Simulation summary

Q: What does r²SCAN give for Pt8Rh (No. 139)?
A: The shear modulus μ is 79.9 GPa, the Young's modulus is 217 GPa, the Poisson's ratio (μ) is 0.36, the mass per unit volume is 20.2 g/cc, the bulk modulus is 256 GPa and the Ranganathan–Ostoja-Starzewski anisotropy index is 0.54.

Task: estimate the r2SCAN+rVV10 result for La4Ba2Sb3N2 (No. 139).
Answer: shear modulus μ 28.0 GPa, Young's modulus 71.8 GPa, Poisson's ratio (μ) 0.28, mass per unit volume 5.96 g/cc, bulk modulus 53.9 GPa and Ranganathan–Ostoja-Starzewski anisotropy index 0.73

Q: What does r²SCAN give for rock-salt GeS?
A: The shear modulus μ is 54.0 GPa, the Young's modulus is 128 GPa, the Poisson's ratio (μ) is 0.19, the mass per unit volume is 4.43 g/cc, the bulk modulus is 68.1 GPa and the Ranganathan–Ostoja-Starzewski anisotropy index is 0.86.
Measurements on GeS (alpha-SnS type, Pnma) find a bulk modulus of 40.7 GPa. Measurements on GeS (amorphous) find a density of 3.31 g/cm³ (red-brown form, specific gravity).

Q: What does r²SCAN give for In2YLa3 (No. 26)?
A: The shear modulus μ is 20.3 GPa, the Young's modulus is 52.5 GPa, the Poisson's ratio (μ) is 0.29, the mass per unit volume is 6.39 g/cc, the bulk modulus is 42.4 GPa and the Ranganathan–Ostoja-Starzewski anisotropy index is 1.1.

Q: What does r²SCAN give for ZnAg6F8 (No. 148)?
A: The shear modulus μ is 15.7 GPa, the Young's modulus is 44.2 GPa, the Poisson's ratio (μ) is 0.41, the mass per unit volume is 6.99 g/cc, the bulk modulus is 77.3 GPa and the Ranganathan–Ostoja-Starzewski anisotropy index is 0.69.

Q: What does r²SCAN give for In2IrBa6 (No. 14)?
A: The shear modulus μ is 7.4 GPa, the Young's modulus is 19.2 GPa, the Poisson's ratio (μ) is 0.29, the mass per unit volume is 4.91 g/cc, the bulk modulus is 14.9 GPa and the Ranganathan–Ostoja-Starzewski anisotropy index is 0.79.

Task: estimate the r²SCAN result for AuCu3-type Ga3Ho.
Answer: shear modulus μ 41.2 GPa, Young's modulus 105 GPa, Poisson's ratio (μ) 0.27, mass per unit volume 8.29 g/cc, bulk modulus 75.9 GPa and Ranganathan–Ostoja-Starzewski anisotropy index 0.00
Measurements on Ga3Ho (δ, β-PuAl3 type, P63/mmc) find a density of 8.26 g/cm³ (X-ray diffraction).

Task: estimate the r²SCAN result for Cu3In2P4O16 (No. 14).
Answer: shear modulus μ 49.3 GPa, Young's modulus 126 GPa, Poisson's ratio (μ) 0.28, mass per unit volume 4.49 g/cc, bulk modulus 92.0 GPa and Ranganathan–Ostoja-Starzewski anisotropy index 0.36
Experiment gives Cu3In2P4O16 (P21/c) a density of 4.519 g/cm³ (monoclinic, calculated from X-ray cell).